Computed values

According to PBEsol, the band of the O-H stretch of OH bonded to two Hf (the lower in wavenumber of 2 such; one mode per cell) at the reacting site before the step O-H* + O-HfCl3* → (O)2HfCl2* + HCl (earlier: HfCl4 binds at O-H and loses Cl as HCl) on amorphous HfO2 with 6.7 OH per nm² (1.2 nm² cell) (remark: such values missed their lab check in r2SCAN+rVV10; one small patch, and a learned potential made the glass) has an ω_harm of 3632 cm⁻¹. At the PBEsol level, the band of the O-H stretch of weakly hydrogen-bonded OH bonded to Si (the lower in wavenumber of 2 such; 4 modes per cell) at the reacting site before the step O-H* + RuCpEt(CO)2 → O-Ru(C5H5)(CO)2* + C2H6 on low-cristobalite SiO₂(101) (single-silanol coverage: 4.9 nm⁻²) (1.6 nm² cell) (remark: such values missed their lab check in r2SCAN+rVV10) shows an ω_harm (intensity-weighted mean) of 3490 cm⁻¹.